First-principles data

Formula & Symmetry & Theory & Result \\
\hline
BaSiO3 & P212121 & r²SCAN+rVV10 & magnetization M 0.00 μB per atom \\
MgRhCu$_4$ & Cmmm, no. 65 & PBE & enthalpy of formation -0.12 eV atom⁻¹ \\